Calculated properties

With r²SCAN, we obtain for NbV2B6 in P6/mmm an ε″ (interband, 3 eV) of 12 and an ε″ (interband, 5 eV) of 9.6. With r²SCAN, we obtain for MnAu in P4/mmm an ε″ (interband, 3 eV) of 15 and an ε″ (interband, 5 eV) of 6.2. With r²SCAN+U, we obtain for Sr2CoTiO6 in P4/mmm an ε″ (interband, 0.5 eV) of 3.7, an ε″ (interband, 0.75 eV) of 3.2, an ε″ (interband, 1 eV) of 3.4, an ε″ (interband, 1.25 eV) of 3.9, an ε″ (interband, 1.5 eV) of 3.7 and an ε″ (interband, 2 eV) of 7.9. Calculations on Mg4Pt3Au in P4/mmm with r²SCAN yield an ε″ (interband, 3 eV) of 7.7 and an ε″ (interband, 5 eV) of 4.1. Calculations on ScMnRu2C in P4/mmm with r²SCAN yield an ε″ (interband, 0.5 eV) of 55, an ε″ (interband, 0.75 eV) of 40, an ε″ (interband, 1 eV) of 25, an ε″ (interband, 1.25 eV) of 15, an ε″ (interband, 1.5 eV) of 15 and an ε″ (interband, 2 eV) of 21. Calculations on ordered LaNiGe0.5Si0.5 in P-6m2 with r²SCAN yield an ε″ (interband, 0.5 eV) of 47, an ε″ (interband, 0.75 eV) of 64, an ε″ (interband, 1 eV) of 32, an ε″ (interband, 1.25 eV) of 20, an ε″ (interband, 1.5 eV) of 17 and an ε″ (interband, 2 eV) of 13. Calculations on Ca3Mg2Zn7 in R-3m with r²SCAN yield an ε″ (interband, 3 eV) of 6.5 and an ε″ (interband, 5 eV) of 4.5. With r²SCAN, we obtain for La2Cu6P5 in I4/mmm an ε″ (interband, 3 eV) of 11 and an ε″ (interband, 5 eV) of 8.6. With r²SCAN, we obtain for Ca2PtAu2 in C2/m an ε″ (interband, 3 eV) of 9.6 and an ε″ (interband, 5 eV) of 5.4. With r²SCAN+rVV10, we obtain for K6PtAs2 in R-3m an ε″ (interband, 0.5 eV) of 1.2, an ε″ (interband, 0.75 eV) of 1.6, an ε″ (interband, 1 eV) of 3.0, an ε″ (interband, 1.25 eV) of 3.7, an ε″ (interband, 1.5 eV) of 7.9 and an ε″ (interband, 2 eV) of 4.1. Calculations on Ag5ZnGa in P4/mmm with r²SCAN yield an ε″ (interband, 3 eV) of 3.3 and an ε″ (interband, 5 eV) of 4.0. Calculations on Ta2NbBe9 in R-3m with r²SCAN yield an ε″ (interband, 0.5 eV) of 50, an ε″ (interband, 0.75 eV) of 56, an ε″ (interband, 1 eV) of 36, an ε″ (interband, 1.25 eV) of 29, an ε″ (interband, 1.5 eV) of 28 and an ε″ (interband, 2 eV) of 19. Calculations on PdCu6Ag in P4/mmm with r²SCAN yield an ε″ (interband, 3 eV) of 8.3 and an ε″ (interband, 5 eV) of 5.9. With r²SCAN, we obtain for MgVIr2 in P4/mmm an ε″ (interband, 0.5 eV) of 22, an ε″ (interband, 0.75 eV) of 21, an ε″ (interband, 1 eV) of 35, an ε″ (interband, 1.25 eV) of 26, an ε″ (interband, 1.5 eV) of 25 and an ε″ (interband, 2 eV) of 24. Calculations on Cu3Ag in I4/mmm with r²SCAN yield an ε″ (interband, 3 eV) of 6.0 and an ε″ (interband, 5 eV) of 5.1. Calculations on CuMnTe2 in P-4m2 with r²SCAN+rVV10 yield an ε″ (interband, 0.5 eV) of 11, an ε″ (interband, 0.75 eV) of 13, an ε″ (interband, 1 eV) of 3.9, an ε″ (interband, 1.25 eV) of 2.0, an ε″ (interband, 1.5 eV) of 1.1 and an ε″ (interband, 2 eV) of 1.3.